First-principles data

HSE06-D3(BJ)//r²SCAN+rVV10 predicts that the reaction O-H* + HfCl4 → O-HfCl3* + HCl (first ligand exchange) on Si0.5Ge0.5(100), with OH on each dimer's Si and H on its Ge, on alternate sides of the row (1.22 nm² cell) (remark: not checked against measurements; one random arrangement of the alloy) has an adsorption energy before reaction (negative if bound) of -1.34 eV, a reaction energy (from the separated reactants to the separated products) of -0.56 eV, a reaction energy (from the separated reactants to the adsorbed products, before desorption) of -1.00 eV and a desorption energy of the gaseous product of 0.44 eV.

r²SCAN+rVV10 predicts that the reaction N-H* + Si(nPr)Cl3 → N-Si(nPr)Cl2* + HCl (first ligand exchange) on (0001) surface of β-Si3N4 covered by 6.0 NH2 and 6.0 NH per nm² (1.50 nm² cell) (remark: not checked against measurements) has an adsorption energy before reaction (negative if bound) of -0.54 eV and a reaction energy (from the separated reactants to the separated products, at the best site found) of -0.22 eV.

HSE06-D3(BJ)//r²SCAN+rVV10 gives the reaction GeCl2(g) → GeCl2* (addition to dangling bonds; the Ge atom bridges the two sites) at two neighbouring atoms of a step's edge (bare Si and bare Si) on Si(001)-(2×1):H surface with SB steps of the nonrebonded type, bare only at the reaction site (4.73 nm² cell) (remark: not checked against measurements; one of the step's bonds has already formed) an adsorption energy before reaction (negative if bound) of -1.51 eV.

r²SCAN+rVV10 gives the etch step HCl(g) → Cl (on 1 Hf) + H (on 1 O) (HCl splitting its H-Cl bond, starting over Hf and O) on monoclinic HfO2(001), hydroxylated, with 7.6 bridging OH groups per square nanometre (1.06 nm² cell) (remark: not checked against measurements) an adsorption energy before reaction (negative if bound) of -0.40 eV and a reaction energy (from the separated reactants to the product) of -1.60 eV.

rev-vdW-DF2//r²SCAN+rVV10 predicts that the reaction Al(CH3)3(g) → Al(CH3)2* + CH3* (dissociative adsorption; Al(CH3)2 goes to the Ga atom and CH3 to the As atom) at two top atoms that surface each other across a trough (bare Ga and bare As) on adsorbate-free GaAs(110) (1.35 nm² cell) (remark: not checked against measurements) has an adsorption energy before reaction (negative if bound) of -0.94 eV and a reaction energy (from the separated reactants to the product) of 0.09 eV.

r²SCAN+rVV10 gives the reaction O-SiH2(NHtBu)* + H2O → O-SiH2(OH)* + tBuNH2 (co-reactant's ligand exchange; following O-H* + SiH2(NHtBu)2 → O-SiH2(NHtBu)* + tBuNH2; the grafted Si is bonded to one O of the surface) on amorphous SiO2 with 4.1 OH groups per square nanometer (1.45 nm² cell) (remark: not checked against measurements; one patch of a glass that a learned potential made) an adsorption energy before reaction (negative if bound) of -0.50 eV and a reaction energy (from the separated reactants to the separated products) of -0.23 eV.

RPBE//r²SCAN+rVV10 predicts that the reaction SiH4 → SiH3* + H* (dissociative adsorption) on bare W(110) (1.13 nm² cell) (remark: not checked against measurements) has an adsorption energy before reaction (negative if bound) of -2.06 eV and a reaction energy (from the separated reactants to the product) of -2.38 eV.

RPBE//r²SCAN+rVV10 predicts that the reaction O-H* + Ru(EtCp)(dmpd) → O-Ru(EtCp)* + Hdmpd (first ligand exchange; dmpd = 2,4-dimethylpentadienyl) on hydroxylated α-Al2O3(0001), with 15.3 bridging OH per nm² (1.37 nm² cell) (remark: not checked against measurements) has an adsorption energy before reaction (negative if bound) of 0.30 eV, a reaction energy (from the separated reactants to the separated products) of 1.33 eV, a reaction energy (from the separated reactants to the separated products, at the best site found) of 1.09 eV and a reaction energy (from the separated reactants to the adsorbed products, before desorption) of 3.14 eV.

HSE06-D3(BJ)//r²SCAN+rVV10 predicts that the ligand transfer O* + PCl3 → O-PCl2* + Cl*, which hands Cl to a top Ga atom (originally bonded to 3 O) on clean β-Ga2O3(010) (1.37 nm² cell) (remark: not checked against measurements; the surface is metastable, as it has a lower form) has an adsorption energy before reaction (negative if bound) of -1.41 eV and a reaction energy (from the separated reactants to the product) of -3.58 eV.

r²SCAN+rVV10 gives the reaction RuCp2 → Ru(C5H5)* + C5H5* (dissociative adsorption) on bare Al(111) facet (1.10 nm² cell) (remark: not checked against measurements) an adsorption energy before reaction (negative if bound) of -0.55 eV, a reaction energy (from the separated reactants to the product) of -1.37 eV and a reaction energy (from the separated reactants to the product, at the best site found) of -1.66 eV.

HSE06-D3(BJ)//r²SCAN+rVV10 with a ωB97M-V cluster correction predicts that the reaction SiH2Cl2(g) → SiHCl2* + H* (dissociative adsorption) at the two atoms of one dimer (bare Ge and bare Ge) on otherwise hydrogen-covered germanium (001)-(2×1) surface (2.56 nm² cell) (remark: not checked against measurements) has an adsorption energy before reaction (negative if bound) of -0.57 eV and a reaction energy (from the separated reactants to the product) of -1.91 eV.

HSE06-D3(BJ)//r²SCAN+rVV10 predicts that the ligand transfer F* + Sn(acac)2 → acac* + SnF(acac), which hands acac to the added Al atom (originally bonded to 5 F) on α-AlF3(01-12) with an added AlF3 monomer (1.92 nm² cell) (remark: not checked against measurements) has an adsorption energy before reaction (negative if bound) of -0.65 eV, a reaction energy (from the separated reactants to the adsorbed products, before desorption) of -2.06 eV and a reaction energy (from the separated reactants to the separated products, in the surface's lowest form found) of -0.90 eV.

RPBE//r²SCAN+rVV10 predicts that the reaction SiCl3CH3(g) → SiCl2CH3* + Cl* (dissociative adsorption) at two neighbouring atoms of a step's edge (bare Si and bare Si) on otherwise H-terminated 4H-SiC(000-1) with bilayer steps (2.62 nm² cell) (remark: not checked against measurements; a structure isn't fully relaxed; its electronic state is in doubt) has an adsorption energy before reaction (negative if bound) of 0.15 eV and a reaction energy (from the separated reactants to the product) of -1.54 eV.

rev-vdW-DF2//r²SCAN+rVV10 predicts that the etch step *NH + HCl(g) → Cl (on 1 Al) + *NH-H (HCl splitting its H-Cl bond; once the site has reacted with 1 HCl) on bare AlN(10-10) (0.93 nm² cell) (remark: not checked against measurements) has an adsorption energy before reaction (negative if bound) of -0.55 eV and a reaction energy (from the separated reactants to the product) of -2.11 eV.

r²SCAN+rVV10 predicts that the reaction SiH3CH3(g) → SiH2CH3* + H* (dissociative adsorption) at the two atoms of one dimer (bare Si and bare Si) on clean Si(001)-2×1, with one P atom in the nearest like top site that isn't bonded to the site (2.36 nm² cell) (remark: not checked against measurements) has an adsorption energy before reaction (negative if bound) of -0.62 eV and a reaction energy (from the separated reactants to the product) of -2.39 eV.

HSE06-D3(BJ)//r²SCAN+rVV10 predicts that the ligand transfer F* + AlCl(CH3)2 → CH3* + AlFCl(CH3), which hands CH3 to a top Zr atom (originally bonded to 5 F and 3 O) on fluorinated monoclinic ZrO2(-111), with 18.0 F per nm² (1.33 nm² cell) (remark: not checked against measurements; the starting site has a lower form; the surface is metastable, as it has a lower form) has an adsorption energy before reaction (negative if bound) of -1.60 eV, a reaction energy (from the separated reactants to the separated products) of 0.26 eV, a reaction energy (from the separated reactants to the adsorbed products, before desorption) of -1.32 eV and a desorption energy of the gaseous product of 1.58 eV.

RPBE//r²SCAN+rVV10 predicts that the etch step NF3(g) → F (on 3 Mo) + NF2 (on 1 Mo) (NF3 breaking its N-F bond) on uncovered Mo(110) surface (1.12 nm² cell) (remark: not checked against measurements) has an adsorption energy before reaction (negative if bound) of 0.19 eV and a reaction energy (from the separated reactants to the product) of -3.35 eV.